low-density amorphous InGaZnO4 (5.53 g/cm³), O atom (bonded to 2 In and 1 Zn; 3.89 Å from the defect) at an O vacancy (charge +2; the missing O was bonded to 2 In and 1 Ga; nearest metals In at 2.2 Å, Ga at 2.3 Å, In at 2.4 Å, In at 3.3 Å and Ga at 3.6 Å)
functional: r2SCAN
remark: not checked against measurements; a learned potential made the glass; without the cell's charged background, about 0.2 eV higher per unit of positive charge; with the core hole its sign may differ
initial-state O 1s core-level shift (CLS) from the mean O binding energy in the defect-free film: 0.38 eV
O 1s BE shift (initial state only, same atom, defective minus pristine): 0.30 eV

gaseous Te(OH)⁺, triplet, cation of: hydroxotellurium
functional: ωB97X-D3(BJ)
harmonic vibrational frequency of mode 1 of 3 (ascending order): 735 1/cm
harmonic vibrational frequency of mode 2 of 3 (ascending order): 854 1/cm
harmonic vibrational frequency of mode 3 of 3 (ascending order): 3753 1/cm

hcp Ru(0001) / Si-terminated fluorite CoSi2(111) junction, bottom-to-top order, commensurate at 16:9 surface unit cells, ≤2.1% strain, close-packed directions aligned
functional: r2SCAN
remark: an idealized interface
interface interlayer spacing, Ru below, CoSi2 above: 1.92 Å
shortest Ru-Si distance between the lower Ru and the upper CoSi2: 2.27 Å
shortest Ru-Co distance between the lower Ru and the upper CoSi2: 2.73 Å

gas-phase dissociative electron attachment e⁻ + GeCl3(acac) → GeCl3⁻ + acac, acac: acetylacetonato
functional: PBE0-D3(BJ)//ωB97X-D3(BJ)
remark: not checked against measurements
0 K thermochemical limit for the reaction: -0.88 eV

quartz-type GeO2, B substitutional on Ge, charge +1, spin 1, about C1 symmetry, nucleus: B with 4 O at 1.38 to 1.56 Å, part of the defect, 1.56 Å from the atom with the most spin
functional: r2SCAN on HSE06 geometries
remark: a lower, rearranged state exists; in a test radical the isotropic part was over 25% off the all-electron value
¹¹B isotropic HFCC: -19.9 MHz
¹¹B anisotropic hyperfine constant b (A∥ = a + 2b): 0.67 MHz

low quartz (SiO2), complex of an Al substitutional on Si and a N substitutional on O, charge +1, spin 1/2, about C1 symmetry, nucleus: Al with 3 O at 1.66 to 1.95 Å and 1 N at 1.92 Å, part of the defect, 1.92 Å from the atom with the most spin
functional: DD-PBE0 on HSE06 geometries
²⁷Al CQ: -18.4 MHz
integrated spin magnetization in the atom's Voronoi volume: -0.003 electrons

wurtzite ZnO co-doped with Na (4.17% of cation sites) and B (4.17% of cation sites), fully relaxed, single Zn44Na2B2O48 SQS
functional: r2SCAN
remark: not checked against measurements
static dielectric constant perpendicular to c at fixed strain: 9.15
c-axis static dielectric constant, strain-clamped: 9.63

a free-standing (101) film of 2 cation layers cut from tetragonal (P42/nmc) ZrO2, indexed on a 3.6 × 3.6 × 5.2 Å cell, with 4 H2O taken up on each face per 45 Å² cell
functional: LDA on r2SCAN+rVV10 geometries
remark: not checked against measurements
relative energy ΔE taking the bulk m-phase (P21/c) and isolated H2O at 0 K as zero: -418.2 meV per cation
bulk energy difference ΔE, parent phase minus monoclinic (P21/c) phase: 54.7 meV per cation

pair of neutral Si and Ar atoms in vacuum, zero of energy at infinitely separated atoms, lowest electronic state obtained
functional: scalar-relativistic LDA
remark: not checked against measurements
interaction energy at a separation of 2.8 Å: -0.215 eV

SiC (space group P63mc, hexagonal), nitrogen occupying the silicon site at a single Shockley fault with (3,1) stacking on the (0001) plane, 4H stacking, Zhdanov indices ordered towards the Si face, total charge +1 e
functional: PBEsol on rescaled r2SCAN geometries (VASP)
remark: not checked against measurements; uncertain by about 0.005 eV from the potential step across the fault
energy change on moving the guest from a bulk cubic site on its lower-energy side of the polar fault to the site nearest the fault plane (negative if bound): 0.074 eV
energy change on moving the guest from a bulk cubic site on its lower-energy side of the polar fault to the lowest-energy site near the fault (negative if bound): -0.014 eV

gallium-doped Hf0.5Zr0.5O2 in the polar Pca2_1 phase, Ga on 6.25% of cation sites with compensating V_O on 1.56% of O sites, (111) growth plane, -1% biaxial strain, disorder represented by a single quasi-random Hf15Zr15Ga2O63 supercell
functional: r2SCAN
remark: not checked against measurements
a lattice parameter: 5.242 Å
b-axis lattice constant: 5.027 Å
c-axis length: 5.055 Å

tetragonal BaTiO3 (space group P4mm, tetragonal), Si substitutional on Ti, at the chemical-potential limit giving the lowest formation energy, Δμ(Si) = -7.38 eV, Δμ(Ti) = -8.22 eV (elemental references)
functional: r2SCAN with HSE06 band edges + a polaron self-interaction correction
remark: the perfect host is probably unstable at 0 K; not checked against measurements
charge-state +1 formation energy (EF at the VB maximum): 0.75 eV

CH3CH(CH3)OH* → CH3CH(CH2)OH* + H* on Cu(111)
functional: r2SCAN+rVV10//rev-vdW-DF2
remark: the same calculation in rev-vdW-DF2 missed its lab check
forward activation barrier from the adsorbed reactant: 1.39 eV
apparent activation energy relative to the gas-phase reactant: 0.67 eV

near-interfacial V_O in an amorphous Al2O3/InGa3Zn2O8 bilayer, both layers amorphous, 5.0 Å from interface 2 in a-InGa3Zn2O8, coordinated by 2 Ga and 2 Zn, EF at the a-InGa3Zn2O8 VBM, chemical potential referenced to O2 molecules
functional: r2SCAN
remark: one site in one model; not checked against measurements
ΔHf (q = +1): 2.36 eV
ΔHf (q = 0): 3.93 eV

amorphous SiBCN with 8 at.% H (Si28B24N54C8H10 model), reaction Si-N + H2O → Si-OH + H-N of one molecule with one Si-N bond, at one Si–N bond (1.86 Å) chosen for its low-lying transition state, where the attacked Si has 3 N and 1 C neighbors and the leaving N has 3 Si, at 107° and 119° to the bond
functional: rev-vdW-DF2 on r2SCAN+rVV10 geometries
remark: barely checked against measurements; the glass is a bond-switching model; this glass's gap and easiest reactions may be those of defects; probably about 0.2 eV too low, to judge by coupled cluster on molecules
ETS (vs. free gas + empty glass): -0.53 eV
reaction barrier measured from the molecule's most stable state beside the bond: 0.23 eV

gas-phase dissociation Ge(OH)(Me-amd)⁻ (rearranged) → Ge(OH)⁻ + Me-amd, Me-amd: N,N'-dimethylacetamidinato
functional: ωB97M-V//ωB97X-D3(BJ)
remark: not checked against measurements
energy change on dissociation at 0 K: 3.12 eV

monoclinic HfO2 (space group P21/c), F on O's site next to Si on Hf's site, charge +1, at a 3-fold site of O, C1 symmetry, atom: the defect's Si, with 5 O as neighbours
functional: r2SCAN
maximum eigenvalue of the atom's 3×3 on-site Hessian block (all other atoms frozen): 30.4 eV/Å²
self-force constant along the middle principal axis with the rest of the lattice frozen: 24.1 eV/Å²
lowest eigenvalue of the single-atom Hessian (all other atoms frozen): 23.3 eV/Å²

gaseous GaMe2(CH2tBu), name: dimethyl(neopentyl)gallium
functional: r2SCAN-D4//ωB97X-D3(BJ)
remark: not checked against measurements
IE_ad: 7.76 eV

bare, unpassivated (100) TiN, surface Ti atom (bonded to 5 N, and to F of the adsorbate; 0.1 Å above the adsorbate-free surface's top heavy atom) beside reacted hexafluorobutadiene (split into C4F5 (on Ti) and F (on Ti)), coverage = 0.86/nm2
functional: RPBE ΔSCF on r2SCAN+rVV10 geometries
remark: its lab check passed, but had no case like this; its calibration, in a metal, may not carry over; other products may be lower
binding energy of the Ti 2p3/2 photoemission line (zero at the Fermi level, calibrated using one measured line): 455.57 eV

gaseous trimethylborane (BMe3), B atom (bonded to 3 C), isolated, in vacuum
functional: r2SCAN on r2SCAN+rVV10 geometries
Bader charge on B in the ground state: 1.97 e
atoms-in-molecules (AIM) charge on B with the core vacancy present and its charge counted: 0.16 e

Re2Al (space group I4/mmm, tetragonal), jump of one matrix aluminum atom into an adjacent vacant aluminum site, hop length 4.22 Å, hop vector (-1, 1, 0) in units of the lattice vectors a, b, c
functional: LAK + a wind-force scattering model
remark: the same calculation in r2SCAN missed its lab check; its sign is often wrong in transition metals
wind effective valence times resistivity, K, with the current parallel to the atomic jump (negative sign for a wind force along the electron flow): 22 μΩ cm

Al(N(CH3)2)* decomposition to Al* and N(CH3)2* on aluminum-terminated Al3Ta(110)
functional: rev-vdW-DF2
remark: this method missed its lab check
forward activation barrier from the adsorbed reactant: 0.37 eV

gaseous RhF3, name: rhodium trifluoride
functional: B2GP-PLYP-D3(BJ)//ωB97X-D3(BJ)
remark: not checked against measurements
first vertical ionization energy: 11.57 eV
vertical electron affinity (VEA): 3.04 eV

substitutional Cl at the O site in a-InGaZnO with In:Ga:Zn = 3:2:1, original local environment of the O site: 1 Ga at 1.89 Å, 1 Zn at 1.94 Å, 2 In at 2.18 and 2.49 Å
functional: DD-PBE0
remark: a learned potential made the glass; not checked against measurements; one site in one model
energy of reaction of ½Cl2 with the oxygen vacancy of charge 0 to give a filled site of charge +1 (Fermi level at the bottom of the conduction band, negative if energetically favourable): -1.61 eV
energy of reaction of ½Cl2 with the oxygen vacancy of charge +2 to give a filled site of charge +1 (Fermi level at the bottom of the conduction band, negative if energetically favourable): -2.38 eV

single layer of SnS-type SnSe, +4% uniaxial armchair strain, no in-plane Poisson relaxation, optimization started from the polar phase
functional: PBEsol
remark: not checked against measurements
energy of the valence band top measured from the vacuum level above: -4.373 eV
EC − E_vac,top: -3.601 eV

an isolated pair of neutral Mg and P atoms, lowest electronic state found, spin-unrestricted
functional: scalar-relativistic r2SCAN
remark: spin-contaminated, so the true ground state's may differ
difference between the numbers of majority- and minority-spin electrons at 0.35 Å: 1
difference between the numbers of majority- and minority-spin electrons at 0.4 Å: 1

MoOF on O/Mo(110) at an O precoverage of 6.2 atoms/nm², 1.12 nm² surface supercell
functional: optB88-vdW//rev-vdW-DF2
remark: the same calculation in rev-vdW-DF2 missed its lab check on clean surfaces; the layer rearranges into a higher form than its reference, and a lower one may exist
adsorbate binding energy (negative = attractive): -4.67 eV
ΔΔE_ads vs. clean surface (positive = weaker binding): 0.87 eV

CH3I surface species on an MoSi2(112) slab (tetragonal, Si-terminated)
functional: detailed balance with unit sticking on optB88-vdW//rev-vdW-DF2
remark: the same calculation in rev-vdW-DF2 missed its lab check on binding energies
log₁₀ of the desorption rate coefficient in s⁻¹ at 200 °C: 9.4
log₁₀ of the desorption rate coefficient in s⁻¹ at 300 °C: 10.2
log₁₀ of the desorption rate coefficient in s⁻¹ at 400 °C: 10.8

gaseous RuO2, name: ruthenium dioxide
functional: r2SCAN-D4//ωB97X-D3(BJ)
S–T gap E_triplet − E_singlet (without ZPVE): 0.05 eV

H2S on an initially clean (100) surface of MgO, molecular adsorption, coverage 0.71 nm⁻²
functional: r2SCAN+rVV10
remark: at best metastable, as a reacted form is lower in r2SCAN+rVV10
net Bader charge of the adsorbate: -0.10 e
vacuum level shift ΔE_vac due to adsorption: 0.24 eV

Nb_Mo in free-standing monolayer 2H-MoSe2
functional: HSE06
remark: not checked against measurements
E_f(q=0), references bcc Nb and bcc Mo: -0.47 eV

the gas-phase reaction LaCl2(NHtBu) → LaCl2 + NHtBu
functional: PBE0-D3(BJ)
interatomic distance from lanthanum to the nitrogen atom of the leaving ligand in the reactant: 2.206 Å
total WMBO to the leaving ligand: 1.16
inverse compliance constant of the breaking bond: 211 N/m
Bader charge of the leaving ligand in the reactant: -0.59 e
De to unrelaxed fragments: 399 kJ mol⁻¹